[PBEsol] Fe2Pt3Al [#123]: e-ph-limited resistivity at 300 K, minimised over current direction = 6.09 μΩ·cm, average phonon-limited current spin polarization = 83 %, absolute value of the average spin polarisation of the phonon-limited current = 83 %, largest phonon-limited transport spin polarisation along any direction = 83 %
[r2SCAN] Ca2RuGe2 [#12]: e-ph-limited resistivity at 300 K, minimised over current direction = 40.61 μΩ·cm
[r2SCAN] Ti5O2 [#12], spin-orbit: if heavy: e-ph-limited resistivity at 300 K, minimised over current direction = 35.45 μΩ·cm, ratio of the largest to the smallest principal resistivity = 3.86, Ziman resistivity ρe-ph at T = 77 K (r²SCAN plus SOC correction, if any) = 5.31 μΩ·cm, d ln ρe-ph/dT at T = 300 K (r2SCAN, SOC-corrected where applicable) = 0.410 % per K, r2SCAN Drude scattering time τ of electrons at 300 K, including any SOC correction = 12.7 fs, bare plasma frequency from the r2SCAN functional, after any correction for spin-orbit effects = 2.47 eV
[r2SCAN] epsilon-Ti2N: e-ph-limited resistivity at 300 K, minimised over current direction = 12.91 μΩ·cm
[r2SCAN] B1 TiC: e-ph-limited resistivity at 300 K, minimised over current direction = 11.70 μΩ·cm
[r2SCAN] NbSi [Cmcm]: e-ph-limited resistivity at 300 K, minimised over current direction = 24.48 μΩ·cm
[PBEsol] MoSi2-type Ti2Zn: e-ph-limited resistivity at 300 K, minimised over current direction = 45.02 μΩ·cm, ratio of the largest to the smallest principal resistivity = 1.09, electron-phonon resistivity at 77 K in the Ziman approximation = 6.62 μΩ·cm, phonon-limited TCR at 300 K = 0.371 % per K, electron mean free time in the Drude model at 300 K = 6.6 fs, PBEsol plasma energy = 4.01 eV
[PBEsol] Cs2Th3Te6 [#12]: e-ph-limited resistivity at 300 K, minimised over current direction = 181.12 μΩ·cm, ratio of the largest to the smallest principal resistivity = 9.03, electron-phonon resistivity at 77 K in the Ziman approximation = 62.08 μΩ·cm, phonon-limited TCR at 300 K = 0.337 % per K, electron mean free time in the Drude model at 300 K = 4.0 fs, PBEsol plasma energy = 2.17 eV
[PBEsol] Fe5Co4Ge [#166]: e-ph-limited resistivity at 300 K, minimised over current direction = 4.80 μΩ·cm, average phonon-limited current spin polarization = 89 %, absolute value of the average spin polarisation of the phonon-limited current = 89 %, largest phonon-limited transport spin polarisation along any direction = 96 %
[r2SCAN] Mg5Ga2 [#72]: e-ph-limited resistivity at 300 K, minimised over current direction = 15.59 μΩ·cm
[PBEsol] Sc2SnP [#166]: e-ph-limited resistivity at 300 K, minimised over current direction = 26.25 μΩ·cm, ratio of the largest to the smallest principal resistivity = 2.29, electron-phonon resistivity at 77 K in the Ziman approximation = 6.74 μΩ·cm, phonon-limited TCR at 300 K = 0.350 % per K, electron mean free time in the Drude model at 300 K = 11.1 fs, PBEsol plasma energy = 3.70 eV
[PBEsol] LiTiPd6 [#225]: e-ph-limited resistivity at 300 K, minimised over current direction = 19.31 μΩ·cm, ratio of the largest to the smallest principal resistivity = 1.00, electron-phonon resistivity at 77 K in the Ziman approximation = 3.38 μΩ·cm, phonon-limited TCR at 300 K = 0.355 % per K, electron mean free time in the Drude model at 300 K = 11.1 fs, PBEsol plasma energy = 4.77 eV
[PBEsol] PdSbSe [#198]: e-ph-limited resistivity at 300 K, minimised over current direction = 37.87 μΩ·cm, ratio of the largest to the smallest principal resistivity = 1.00, electron-phonon resistivity at 77 K in the Ziman approximation = 6.78 μΩ·cm, phonon-limited TCR at 300 K = 0.353 % per K, electron mean free time in the Drude model at 300 K = 12.4 fs, PBEsol plasma energy = 3.23 eV
[r2SCAN] Sc5Se2 [#15]: e-ph-limited resistivity at 300 K, minimised over current direction = 195.63 μΩ·cm
[PBEsol] MgCoNi [#74]: e-ph-limited resistivity at 300 K, minimised over current direction = 11.94 μΩ·cm, average phonon-limited current spin polarization = 76 %, absolute value of the average spin polarisation of the phonon-limited current = 76 %, largest phonon-limited transport spin polarisation along any direction = 84 %
[r2SCAN] MgAg2Hg [#119]: e-ph-limited resistivity at 300 K, minimised over current direction = 5.52 μΩ·cm